{"compound": "iron(II) iodide", "system": "atomically thin sheet, strained -1.2% along both in-plane axes", "method": "DFT (PBE)", "workfunction [eV]": 4.92}
{"compound": "Al2TeSe", "system": "sheet", "method": "DFT-LDA", "computed band gap Eg [eV]": 1.61}
{"compound": "Li2TiWO6", "space_group": "R3", "system": "+1.2% axial strain in the [0001] direction", "method": "DFT (PBE)", "cell length a [Å]": 5.096, "unit cell dimension c [Å]": 13.88, "ρ_calc [g/cm3]": 5.451, "average nearest-neighbor distance ⟨dNN⟩ [Å]": 1.889, "shortest bond length from O to its first coordination sphere [Å]": 1.841, "maximum distance from O to its first-shell neighbors [Å]": 2.269}
{"compound": "VSSe", "space_group": "P3m1", "system": "-0.8% biaxial strain parallel to (0001)", "method": "PBE+D3(BJ)", "spin polarisation of the electronic states near the Fermi level [%]": 0.28, "E(ε) − E(0) [meV per atom]": 1.279, "average in-plane normal stress (+ tensile, − compressive) [GPa]": -1.323}